| crystal | symmetry | system | theory | remark | result |
|---|---|---|---|---|---|
| Zn6MoWN8 | Pm | biaxially strained by +0.5% in the (010) plane | DFT-PBEsol | - | cell volume per atom 12.1 A^3/atom |
| Ca3TaO4 | Pm-3m | - | DFT-PBEsol | doubtful | N(E) within ~0.4 eV of EF 0.336 states/eV per atom |
| LiSbHf2O6 | I-42m | - | DFT-PBE | - | me* 0.48 m_e |
| CuPt-ordered InGaP2 | R3m | -1.2% biaxial strain in the (10-10) plane | DFT-PBE | - | energy relative to the unstrained structure 3.067 meV per atom; average of the two in-plane principal stresses (tension taken as positive) -1.696 GPa |